First-principles data

Calculations on tetragonal Al5NiW2 (P4/mmm, #123) with DFT-PBE yield a D(E) averaged from about 0.2 eV below to about 0.2 eV above E_F of 0.564 states/eV per atom, a spin polarization P close to the Fermi level of -23.53 % and a largest atomic spin magnetic moment of 0.150 μ_B.
Calculations on PtNiSi2 (Pmn21) (-0.8% biaxial strain in the (100) plane) with DFT-r2SCAN yield a D(E) averaged from about 0.2 eV below to about 0.2 eV above E_F of 0.258 states/eV per atom.
Calculations on Ag4InBi (P-6m2) (at 8 GPa) with DFT-PBEsol yield a D(E) averaged from about 0.2 eV below to about 0.2 eV above E_F of 0.311 states/eV per atom.
With DFT-PBEsol, we obtain for epsilon-Hf3N2 (uniaxial strain ∥ [0001]: -2%) a D(E) averaged from about 0.2 eV below to about 0.2 eV above E_F of 0.312 states/eV per atom.
With DFT-PBEsol, we obtain for trigonal Ag2Co5Cu (P3m1, #156) (-2.25% (0001) biaxial strain) a D(E) averaged from about 0.2 eV below to about 0.2 eV above E_F of 0.794 states/eV per atom, a spin polarization P close to the Fermi level of -59.67 %, a largest atomic spin magnetic moment of 1.629 μ_B, a strain energy E_s of 17.03 meV atom⁻¹ and a mean in-plane stress (negative in compression) of -10.42 GPa.
Calculations on trigonal C2GaV (P3m1, #156) (+3.6% biaxial strain parallel to (0001), zero out-of-plane strain) with DFT (LDA) yield a D(E) averaged from about 0.2 eV below to about 0.2 eV above E_F of 0.313 states/eV per atom.
With SCAN, we obtain for cubic CRu3Zr (Pm-3m, #221) a D(E) averaged from about 0.2 eV below to about 0.2 eV above E_F of 0.269 states/eV per atom.
Calculations on Hg2SbI (P3m1) (on the lattice of Hg2AsI) with DFT-PBEsol yield a D(E) averaged from about 0.2 eV below to about 0.2 eV above E_F of 0.390 states/eV per atom and a Fermi-surface average of v_F of 7.144 10⁵ m/s.
With PW91+SOC, we obtain for rhombohedral AuLi (R-3m, #166) a D(E) averaged from about 0.2 eV below to about 0.2 eV above E_F of 0.299 states/eV per atom and a Fermi-surface average of v_F of 9.775 10⁵ m/s.
With BLYP, we obtain for CrTiHfN3 (Imm2) (-1% biaxial strain in the (001) plane) a D(E) averaged from about 0.2 eV below to about 0.2 eV above E_F of 0.355 states/eV per atom, a spin polarization P close to the Fermi level of -24.52 % and a largest atomic spin magnetic moment of 2.077 μ_B.
Calculations on TiSSe (P63mc) with PBE+D3(BJ) (remark: doubtful) yield a D(E) averaged from about 0.2 eV below to about 0.2 eV above E_F of 0.234 states/eV per atom.
With PW91, we obtain for orthorhombic CN3Ti4 (Cmmm, #65) a D(E) averaged from about 0.2 eV below to about 0.2 eV above E_F of 0.375 states/eV per atom.
With DFT-PBEsol, we obtain for trigonal AgAuCu2 (P3m1, #156) a D(E) averaged from about 0.2 eV below to about 0.2 eV above E_F of 0.294 states/eV per atom and a Fermi-surface average of v_F of 11.08 10⁵ m/s.
With DFT-PBEsol, we obtain for MnFeCo3Ni3 (P4mm) (-1% uniaxial strain along [110]) a D(E) averaged from about 0.2 eV below to about 0.2 eV above E_F of 1.232 states/eV per atom, a spin polarization P close to the Fermi level of -1.40 %, a largest atomic spin magnetic moment of 2.638 μ_B, a strain energy E_s of 1.100 meV atom⁻¹ and an axial stress under uniaxial loading (tensile positive) of -2.926 GPa.
With DFT (LDA), we obtain for monoclinic Ge2Ni3PdSi2 (Pm, #6) (-1.5% (010) biaxial strain) a D(E) averaged from about 0.2 eV below to about 0.2 eV above E_F of 0.287 states/eV per atom.
Calculations on tetragonal NiRu (P4/mmm, #123) (+1.5% [001]/[100] shear strain) with DFT-PBEsol yield a D(E) averaged from about 0.2 eV below to about 0.2 eV above E_F of 1.366 states/eV per atom, a Fermi-surface average of v_F of 3.707 10⁵ m/s, a strain energy E_s of 1.606 meV atom⁻¹ and a τ of 2.937 GPa.
With WC+SOC, we obtain for L12 Cu3Pd (Pm-3m, #221) (+1% (001) biaxial strain) a D(E) averaged from about 0.2 eV below to about 0.2 eV above E_F of 0.377 states/eV per atom.
With DFT-r2SCAN, we obtain for hexagonal OP2V4 (P-6m2, #187) a D(E) averaged from about 0.2 eV below to about 0.2 eV above E_F of 1.090 states/eV per atom.
Calculations on cubic OSb (Pm-3m, #221) with WC yield a D(E) averaged from about 0.2 eV below to about 0.2 eV above E_F of 0.234 states/eV per atom.
With DFT-r2SCAN, we obtain for cubic CoNi2Ru (F-43m, #216) a D(E) averaged from about 0.2 eV below to about 0.2 eV above E_F of 0.873 states/eV per atom, a Fermi-surface average of v_F of 2.314 10⁵ m/s, a spin polarization P close to the Fermi level of -66.11 % and a largest atomic spin magnetic moment of 2.101 μ_B.
Calculations on hexagonal HfN2Nb (P-6m2, #187) with DFT-r2SCAN yield a D(E) averaged from about 0.2 eV below to about 0.2 eV above E_F of 0.332 states/eV per atom and a Fermi-surface average of v_F of 4.660 10⁵ m/s.
With WC, we obtain for orthorhombic CuPd3 (Pmmm, #47) a D(E) averaged from about 0.2 eV below to about 0.2 eV above E_F of 1.445 states/eV per atom and a Fermi-surface average of v_F of 2.283 10⁵ m/s.
With DFT-PBE, we obtain for tetragonal CuGdLaO4 (I4mm, #107) (+1.5% biaxial strain parallel to (001), zero out-of-plane strain) (remark: doubtful) a D(E) averaged from about 0.2 eV below to about 0.2 eV above E_F of 0.131 states/eV per atom and a spin polarization P close to the Fermi level of 12.86 %.
Calculations on BaPbO2S (P4/mmm) (at 1.5 GPa) with RPBE (remark: doubtful) yield a D(E) averaged from about 0.2 eV below to about 0.2 eV above E_F of 0.263 states/eV per atom.
With DFT-PBE, we obtain for rhombohedral CHfNNb (R3m, #160) a D(E) averaged from about 0.2 eV below to about 0.2 eV above E_F of 0.325 states/eV per atom and a Fermi-surface average of v_F of 6.847 10⁵ m/s.
Calculations on YTi2CoH6 (Amm2) with DFT-r2SCAN yield a D(E) averaged from about 0.2 eV below to about 0.2 eV above E_F of 0.428 states/eV per atom.
Calculations on orthorhombic Ag3Cu3Sn2 (Pmm2, #25) (+1.5% biaxial strain parallel to (100), zero out-of-plane strain) with DFT-PBEsol yield a D(E) averaged from about 0.2 eV below to about 0.2 eV above E_F of 0.281 states/eV per atom and a mean in-plane stress (negative in compression) of 3.232 GPa.
Calculations on hexagonal SW (P-6m2, #187) (cell parameters taken from NbS) with DFT-r2SCAN yield a D(E) averaged from about 0.2 eV below to about 0.2 eV above E_F of 0.847 states/eV per atom and a Fermi-surface average of v_F of 5.434 10⁵ m/s.
With AM05, we obtain for rhombohedral MoW (R3, #146) (-3.6% biaxial strain parallel to (10-10), zero out-of-plane strain) a D(E) averaged from about 0.2 eV below to about 0.2 eV above E_F of 0.520 states/eV per atom.
Calculations on trigonal CdMnTe2 (P-3m1, #164) with DFT-PBE yield a D(E) averaged from about 0.2 eV below to about 0.2 eV above E_F of 0.307 states/eV per atom, a Fermi-surface average of v_F of 3.631 10⁵ m/s, a spin polarization P close to the Fermi level of 12.21 % and a largest atomic spin magnetic moment of 4.208 μ_B.
With DFT-r2SCAN, we obtain for fluorite-type Al2Cu (-3% (001) biaxial strain) a D(E) averaged from about 0.2 eV below to about 0.2 eV above E_F of 0.265 states/eV per atom, a Fermi-surface average of v_F of 11.43 10⁵ m/s, a strain energy E_s of 17.55 meV atom⁻¹ and a mean in-plane stress (negative in compression) of -6.246 GPa.
With DFT (LDA), we obtain for TiAg (Pm-3m) (on the lattice of LuAg) a D(E) averaged from about 0.2 eV below to about 0.2 eV above E_F of 1.424 states/eV per atom, a Fermi-surface average of v_F of 2.260 10⁵ m/s, a spin polarization P close to the Fermi level of 26.18 % and a largest atomic spin magnetic moment of 0.902 μ_B.